hexagonal RbCd(CO3)F(0001) surface (No. 187), RbF termination above CdCO3 and, on the other side, CdCO3 termination above RbF / DFT (r2SCAN) / E − E_VBM of occupied surface states: 0.32 eV / empty surface state depth below EC: 0.15 eV / azimuthally averaged mean surface stress (tensile > 0): 1.0 N/m
SrSi(AsO4)2 (C2/m), (112) surface, ending in O over O and As / DFT (r2SCAN) / E − E_VBM of occupied surface states: 0.99 eV / azimuthally averaged tensile surface stress: 0.3 N/m
lecontite (NH4NaSO4·2H2O), (001) surface plane, Na termination above O / r2SCAN+rVV10 / E − E_VBM of occupied surface states: 0.19 eV / azimuthally averaged tensile surface stress: 0.0 N/m
niningerite (magnesium sulfide), (110) surface plane, MgS termination above MgS / DFT (r2SCAN) / E − E_VBM of occupied surface states: 0.46 eV / empty surface state depth below EC: 0.62 eV / azimuthally averaged tensile surface stress: 0.9 N/m
monoclinic LiCoF4(001) surface (No. 14), F termination above F and LiCo / r2SCAN+U / E − E_VBM of occupied surface states: 0.51 eV / azimuthally averaged tensile surface stress: 0.5 N/m
Ba2Sc2O5 (C2/c), (110) surface, ending in half a plane of O over O and Ba / DFT (r2SCAN) / E − E_VBM of occupied surface states: 0.33 eV / empty surface state depth below EC: 0.31 eV / azimuthally averaged tensile surface stress: 0.6 N/m
orthorhombic LaSi3N5(010) surface (No. 19), N termination above Si / DFT (r2SCAN) / E − E_VBM of occupied surface states: 0.46 eV / empty surface state depth below EC: 0.58 eV / azimuthally averaged tensile surface stress: -1.5 N/m
rhombohedral La6WO12(21-34) surface (No. 148), 2 O termination above La6WO8 / DFT (r2SCAN) / E − E_VBM of occupied surface states: 0.54 eV / azimuthally averaged tensile surface stress: 0.2 N/m
In2TeS4 (I4/m), (101) surface, ending in S over In, S and Te / r2SCAN+rVV10 / E − E_VBM of occupied surface states: 0.11 eV / azimuthally averaged tensile surface stress: -0.5 N/m
cubic MgMo2O4(100) surface (No. 227), half a layer of Mo2O4 termination above Mg / r2SCAN+U / E − E_VBM of occupied surface states: 0.49 eV / empty surface state depth below EC: 1.10 eV / azimuthally averaged tensile surface stress: 0.4 N/m
MgGa2O4 (P4122), (100) surface, ending in half a plane of Ga2O4 over MgGa3O4 / DFT (r2SCAN) / E − E_VBM of occupied surface states: 0.76 eV / azimuthally averaged tensile surface stress: -0.8 N/m
TaVO5 (P4/n), (001) surface, ending in O (out of 5 O) over Ta, 4 O (out of 5 O) and 2 V / DFT (r2SCAN) / E − E_VBM of occupied surface states: 0.18 eV / azimuthally averaged tensile surface stress: 1.1 N/m
orthorhombic Mg4Se3S(010) surface (No. 31), Mg2Se2 termination above Mg2SeS / r2SCAN+rVV10 / E − E_VBM of occupied surface states: 0.36 eV / azimuthally averaged tensile surface stress: 0.1 N/m
monoclinic HfSi2O6(11-1) surface (No. 15), O termination above Si / DFT (r2SCAN) / E − E_VBM of occupied surface states: 0.70 eV / empty surface state depth below EC: 0.34 eV / azimuthally averaged tensile surface stress: -0.4 N/m
rhombohedral SrAl2O(BO3)2(01-18) surface (No. 167), O termination above Al / DFT (r2SCAN) / E − E_VBM of occupied surface states: 0.56 eV / azimuthally averaged tensile surface stress: 1.4 N/m
KYb(BH4)4 (C2/c), (010) surface, ending in 2 H over 2 H, half a plane of H, 2 B and 2 H / DFT (r2SCAN) / E − E_VBM of occupied surface states: 0.46 eV / azimuthally averaged tensile surface stress: 0.1 N/m
farringtonite magnesium phosphate(001) surface (No. 14), half a layer of Mg termination above O / DFT (r2SCAN) / E − E_VBM of occupied surface states: 0.87 eV / empty surface state depth below EC: 0.83 eV / azimuthally averaged tensile surface stress: -1.1 N/m
triclinic CaZnFe(AsO4)2(O2) (No. 2), (112) surface plane, half a layer of Ca termination above O / r2SCAN+U / E − E_VBM of occupied surface states: 0.43 eV / empty surface state depth below EC: 0.25 eV / azimuthally averaged tensile surface stress: 0.2 N/m
monoclinic LuTa3O9(10-2) surface (No. 11), 2 O termination above 2 O and O / DFT (r2SCAN) / E − E_VBM of occupied surface states: 0.79 eV / azimuthally averaged tensile surface stress: 0.9 N/m
C-type lutetium pyrosilicate(111) surface, O termination above LuO / DFT (r2SCAN) / E − E_VBM of occupied surface states: 0.31 eV / empty surface state depth below EC: 0.34 eV / azimuthally averaged tensile surface stress: -0.1 N/m
Ba3In(BO3)3 (R-3), (10-11) surface, ending in half a plane of InO2 over 2 O / DFT (r2SCAN) / E − E_VBM of occupied surface states: 0.79 eV / empty surface state depth below EC: 0.32 eV / azimuthally averaged tensile surface stress: 0.9 N/m
monoclinic BaPd2Se4(201) surface (No. 11), Se (out of BaPdSe) termination above 3 Se, BaPd (out of BaPdSe) and 2 Pd / r2SCAN+rVV10 / E − E_VBM of occupied surface states: 0.37 eV / azimuthally averaged tensile surface stress: 0.2 N/m
orthorhombic distrontium silicide(101) surface (No. 62), SrSi termination above Sr / DFT (r2SCAN) / E − E_VBM of occupied surface states: 0.22 eV / empty surface state depth below EC: 0.17 eV / azimuthally averaged tensile surface stress: 0.1 N/m
orthorhombic YMnAlO5(100) surface (No. 55), 2 O termination above Y / r2SCAN+U / E − E_VBM of occupied surface states: 0.46 eV / azimuthally averaged tensile surface stress: -1.6 N/m
hexagonal yttrium oxide(10-11) surface (No. 164), half a layer of O termination above Y / DFT (r2SCAN) / E − E_VBM of occupied surface states: 0.13 eV / empty surface state depth below EC: 0.41 eV / azimuthally averaged tensile surface stress: 2.1 N/m
monoclinic HfSe2S(100) surface (No. 11), Se termination above Hf / r2SCAN+rVV10 / E − E_VBM of occupied surface states: 0.19 eV / azimuthally averaged tensile surface stress: 0.0 N/m
orthorhombic Y2P4O13(100) surface (No. 20), half a layer of O termination above 2 O / DFT (r2SCAN) / E − E_VBM of occupied surface states: 2.08 eV / empty surface state depth below EC: 2.08 eV / azimuthally averaged tensile surface stress: 0.7 N/m
rhombohedral Rb3Cr(OH)6(11-20) surface (No. 167), 2 Rb termination above 2 O / r2SCAN+U / E − E_VBM of occupied surface states: 0.16 eV / azimuthally averaged tensile surface stress: 0.4 N/m
SrO2 (C2/c), (10-1) surface, ending in O over Sr / DFT (r2SCAN) / E − E_VBM of occupied surface states: 0.14 eV / azimuthally averaged tensile surface stress: 1.2 N/m
indium vanadate-III(110) surface, half a layer of In termination above O / DFT (r2SCAN) / E − E_VBM of occupied surface states: 0.41 eV / azimuthally averaged tensile surface stress: -1.5 N/m
monoclinic Sr6Te3SeS2(010) surface (No. 12), Sr2TeS termination above Sr2TeSe / r2SCAN+rVV10 / E − E_VBM of occupied surface states: 0.14 eV / azimuthally averaged tensile surface stress: 0.6 N/m
monoclinic CaS3O10(10-1) surface (No. 14), half a layer of O termination above half a layer of O, O, S3O2, CaO4, 2 O, CaO4, S3O2, O and 2 O / DFT (r2SCAN) / E − E_VBM of occupied surface states: 0.39 eV / azimuthally averaged tensile surface stress: 0.6 N/m